Simulation summary

formula	space group	system	functional	remark	calculated bandgap [eV]	experiment
IrAu	Pm-3m	-	PBEsol	-	0.00	-
HgS (mercury sulfide)	P3$_{1}$21, trigonal	-	LAK	-	0.00	band gap 2.0 eV (hexagonal, 300 K)
ZnSiN$_{2}$ (zinc silicon nitride)	R3m, rhombohedral	-4.5% biaxial strain in the (0001) plane	PBE	-	0.75	-
GeSi$_{3}$	Fmm2, orthorhombic	+2% uniaxial strain along [100], other dimensions held	PBEsol	doubtful: the gap is so narrow that the bands may be crossed or inverted	0.05	-
cristobalite-type boron arsenate	-	at 6 GPa	PBE	-	4.42	-
MgO	Fm-3m	+2.4% biaxial strain in the (001) plane	r²SCAN+D3(BJ)	-	5.49	unstrained MgO (magnesia, Fm-3m): band gap 7.8 eV
ZrVC$_{2}$	R3m, rhombohedral	-	PBE	-	0.00	-
D022 tantalum trialuminide	I4/mmm, tetragonal	-	PW91	-	0.00	band gap 0 eV (metallic, no gap)
wurtzite MgS	P63mc	-	GLLB-SC	-	6.30	-
Ba$_{2}$MgWSe$_{6}$	Fm-3m, cubic	-	PBEsol	-	0.00	-
zinc-blende beryllium selenide	F-43m, cubic	-	PBE0@PBE	-	4.11	band gap 4.3 eV (adamantine, 300 K)
K$_{2}$SnF$_{6}$ (potassium hexafluorostannate)	Fm-3m, cubic	-	HSE06@PBE	-	7.93	-